Simulation summary

Mg₃TiH₈ (space group Pm-3m) by DFT (r2SCAN) => cell volume per atom 8.3 Å³ per atom
Pt3P4S4 (space group R3) by hybrid DFT (HSE06) => theoretical E_g^dir 0.48 eV, mass density 7.55 g/cm^3, energy above the lowest-energy combination of other phases 222 meV per atom
LiMn₂N₃ (space group Cmc2₁) by DFT (r2SCAN) => maximum on-site magnetic moment 2.55 Bohr magnetons, magnetic polarization J 0.00 T, magnitude of the spin polarisation of the Fermi-level density of states 0.0 %, E(lowest non-FM order) − E(FM) -12 meV per magnetic atom
KBO₂ (space group I-42d) by hybrid DFT (HSE06) => theoretical E_g^dir 8.28 eV
Han purple (BaCuSi₂O₆) (space group I4/mmm) by DFT (r2SCAN) => maximum on-site magnetic moment 0.67 Bohr magnetons, magnetic polarization J 0.00 T, E(lowest non-FM order) − E(FM) -7 meV per magnetic atom
Ca₂PbO₄ (space group Pbam) by r²SCAN+rVV10 => mass density 6.11 g/cm^3, energy above the lowest-energy combination of other phases -46 meV per atom, cohesive energy E_c 5.13 eV per atom
I (space group I4/mmm) by r²SCAN+D3 => maximum on-site magnetic moment 0.13 Bohr magnetons, magnetic polarization J 0.05 T, magnitude of the spin polarisation of the Fermi-level density of states 63 %, E(lowest non-FM order) − E(FM) 2 meV per magnetic atom
LiLuW₂O₈ (space group P2/c) by r²SCANh => cell volume per atom 11.8 Å³ per atom
NiBeSi (space group P-3m1) by DFT (PBEsol) => ΔH_f -0.23 eV per atom
SrLa₃Bi₃Te (space group P4/mmm) by DFT (r2SCAN) => net spin moment 0.00 μB per atom
La₃BeO (space group Pm-3m) by DFT (r2SCAN) => ΔH_f -1.09 eV per atom
Ti₂Zn (space group R-3m), spin-paired calculation by HSE06+D3 => theoretical bandgap 0.00 eV